When Au2BaOSr3 (Immm, no. 71) is calculated with MACE-MPA-0 (machine-learned potential), the formation energy is -1.1 eV/atom.